DFT results

Compound & Space group & Theory & Result \\
\hline
Pd2PtBi6 & P-31m & r2SCAN+rVV10 & electron occupation of the 4d subshell per palladium atom 9.3; E$_{F}$-referenced center of mass of the occupied Pd 4d partial DOS -3.53 eV; electron occupation of the 5d subshell per platinum atom 9.0; E$_{F}$-referenced center of mass of the occupied Pt 5d partial DOS -3.43 eV; electron occupation of the 6s subshell per bismuth atom 1.8; E$_{F}$-referenced center of mass of the occupied Bi 6s partial DOS -10.94 eV \\
C$_{12}$H$_{15}$ClN$_{4}$O$_{3}$ & P$\bar{1}$ & r2SCAN+rVV10 & electron occupation of the 2p subshell per carbon atom 2.6; C 2p-band center vs. VBM (occupied states) -5.29 eV; electron occupation of the 1s subshell per hydrogen atom 0.6; H 1s-band center vs. VBM (occupied states) -6.47 eV; electron occupation of the 2p subshell per oxygen atom 4.7; O 2p-band center vs. VBM (occupied states) -3.99 eV \\
Mn$_{2}$NiSb$_{6}$ & P$\bar{3}$1m & r²SCAN & electron occupation of the 5p subshell per antimony atom 3.4; E$_{F}$-referenced center of mass of the occupied Sb 5p partial DOS -3.03 eV \\
TaVS & P21/c & r²SCAN & electron occupation of the 5d subshell per tantalum atom 4.1; E$_{F}$-referenced center of mass of the occupied Ta 5d partial DOS -2.62 eV; electron occupation of the 3d subshell per vanadium atom 4.1; E$_{F}$-referenced center of mass of the occupied V 3d partial DOS -2.07 eV; electron occupation of the 3p subshell per sulfur atom 4.3; E$_{F}$-referenced center of mass of the occupied S 3p partial DOS -6.63 eV \\
Ti2CuGa & P4/mmm & r²SCAN & electron occupation of the 4p subshell per gallium atom 2.5; E$_{F}$-referenced center of mass of the occupied Ga 4p partial DOS -3.36 eV \\
antiperovskite Tm$_{3}$InN & - & r²SCAN & electron occupation of the 2p subshell per nitrogen atom 4.1; E$_{F}$-referenced center of mass of the occupied N 2p partial DOS -4.36 eV \\
C$_{4}$H$_{4}$CuN$_{4}$O$_{6}$ & Pmna & r2SCAN+rVV10 & electron occupation of the 2p subshell per nitrogen atom 2.5; N 2p-band center vs. VBM (occupied states) -6.54 eV; electron occupation of the 1s subshell per hydrogen atom 0.6; H 1s-band center vs. VBM (occupied states) -6.25 eV \\
Ba$_{2}$CuZnO$_{2}$Se$_{2}$ & P3m1 & r²SCAN & electron occupation of the 2p subshell per oxygen atom 5.4; E$_{F}$-referenced center of mass of the occupied O 2p partial DOS -2.06 eV; electron occupation of the 4p subshell per selenium atom 5.1; E$_{F}$-referenced center of mass of the occupied Se 4p partial DOS -2.34 eV \\
La$_{3}$RhSn & Amm2 & r²SCAN & electron occupation of the 5s subshell per tin atom 1.4; E$_{F}$-referenced center of mass of the occupied Sn 5s partial DOS -6.99 eV; electron occupation of the 5p subshell per tin atom 3.0; E$_{F}$-referenced center of mass of the occupied Sn 5p partial DOS -1.62 eV \\
Mg$_{4}$Ni$_{3}$Pd & R$\bar{3}$m & r²SCAN & electron occupation of the 3d subshell per nickel atom 9.1; E$_{F}$-referenced center of mass of the occupied Ni 3d partial DOS -1.64 eV; electron occupation of the 4d subshell per palladium atom 9.6; E$_{F}$-referenced center of mass of the occupied Pd 4d partial DOS -3.55 eV \\
Ba2PdIrO6 & I4/m & r²SCAN & electron occupation of the 2p subshell per oxygen atom 5.0; O 2p-band center vs. VBM (occupied states) -3.28 eV \\
Ca$_{2}$Pd$_{3}$PtAs$_{4}$ & P$\bar{4}$m2 & r²SCAN & electron occupation of the 4p subshell per arsenic atom 3.8; E$_{F}$-referenced center of mass of the occupied As 4p partial DOS -3.93 eV \\
Ta$_{4}$NiSi & I422 & r²SCAN & electron occupation of the 5d subshell per tantalum atom 4.0; E$_{F}$-referenced center of mass of the occupied Ta 5d partial DOS -2.19 eV; electron occupation of the 3d subshell per nickel atom 8.7; E$_{F}$-referenced center of mass of the occupied Ni 3d partial DOS -2.66 eV; electron occupation of the 3p subshell per silicon atom 3.0; E$_{F}$-referenced center of mass of the occupied Si 3p partial DOS -3.99 eV \\
SrPtSbO$_{6}$ & P312 & r²SCAN & electron occupation of the 2p subshell per oxygen atom 5.0; E$_{F}$-referenced center of mass of the occupied O 2p partial DOS -3.00 eV \\
ThRhH$_{6}$ & R$\bar{3}$m & r²SCAN & electron occupation of the 1s subshell per hydrogen atom 1.1; E$_{F}$-referenced center of mass of the occupied H 1s partial DOS -6.02 eV \\
BaZn3Sb3 & P63/m & r2SCAN+rVV10 & electron occupation of the 5p subshell per barium atom 6.0; E$_{F}$-referenced center of mass of the occupied Ba 5p partial DOS -13.59 eV; electron occupation of the 3d subshell per zinc atom 10; E$_{F}$-referenced center of mass of the occupied Zn 3d partial DOS -7.22 eV; electron occupation of the 5s subshell per antimony atom 1.8; E$_{F}$-referenced center of mass of the occupied Sb 5s partial DOS -9.08 eV \\
Cs$_{3}$MoF$_{6}$ & Fm$\bar{3}$m & r2SCAN+U & electron occupation of the 5p subshell per cesium atom 6.0; Cs 5p-band center vs. VBM (occupied states) -8.00 eV; electron occupation of the 4d subshell per molybdenum atom 3.9; Mo 4d-band center vs. VBM (occupied states) -2.36 eV; electron occupation of the 2p subshell per fluorine atom 5.7; F 2p-band center vs. VBM (occupied states) -4.07 eV \\
Ag$_{2}$Zn(SCN)$_{4}$ & C2/c & r²SCAN & electron occupation of the 2p subshell per nitrogen atom 3.8; N 2p-band center vs. VBM (occupied states) -4.13 eV; electron occupation of the 3p subshell per sulfur atom 4.3; S 3p-band center vs. VBM (occupied states) -2.86 eV \\
potassium dicyanamide (KC$_{2}$N$_{3}$) & P2$_{1}$/c & r²SCAN & electron occupation of the 3p subshell per potassium atom 6.0; K 3p-band center vs. VBM (occupied states) -11.92 eV; electron occupation of the 2p subshell per carbon atom 2.0; C 2p-band center vs. VBM (occupied states) -5.15 eV; electron occupation of the 2p subshell per nitrogen atom 3.8; N 2p-band center vs. VBM (occupied states) -3.02 eV \\
TlCuZrTeS$_{2}$ & Cmcm & r2SCAN+rVV10 & electron occupation of the 5s subshell per tellurium atom 1.7; E$_{F}$-referenced center of mass of the occupied Te 5s partial DOS -11.92 eV; electron occupation of the 5p subshell per tellurium atom 4.5; E$_{F}$-referenced center of mass of the occupied Te 5p partial DOS -3.35 eV; electron occupation of the 3p subshell per sulfur atom 4.7; E$_{F}$-referenced center of mass of the occupied S 3p partial DOS -4.06 eV \\
RhCu$_{3}$Al$_{4}$ & P4/mmm & r²SCAN & electron occupation of the 4d subshell per rhodium atom 8.6; E$_{F}$-referenced center of mass of the occupied Rh 4d partial DOS -3.47 eV; electron occupation of the 3d subshell per copper atom 9.7; E$_{F}$-referenced center of mass of the occupied Cu 3d partial DOS -4.41 eV; electron occupation of the 3p subshell per aluminum atom 2.4; E$_{F}$-referenced center of mass of the occupied Al 3p partial DOS -4.76 eV \\
Ba$_{2}$AgO$_{2}$Cl & R$\bar{3}$m & r2SCAN+rVV10 & electron occupation of the 3p subshell per chlorine atom 5.8; Cl 3p-band center vs. VBM (occupied states) -3.13 eV \\
Tl2HgPuCl6 & R3 & r2SCAN+U & electron occupation of the 5f subshell per plutonium atom 4.8; Pu 5f-band center vs. VBM (occupied states) -2.09 eV; electron occupation of the 3p subshell per chlorine atom 5.3; Cl 3p-band center vs. VBM (occupied states) -1.99 eV \\
Y$_{6}$C$_{3}$TeS$_{2}$ & C2/m & r²SCAN & electron occupation of the 4d subshell per yttrium atom 1.9; electron occupation of the 2p subshell per carbon atom 3.4; E$_{F}$-referenced center of mass of the occupied C 2p partial DOS -1.24 eV; electron occupation of the 5s subshell per tellurium atom 1.6; E$_{F}$-referenced center of mass of the occupied Te 5s partial DOS -11.60 eV; electron occupation of the 5p subshell per tellurium atom 4.5 \\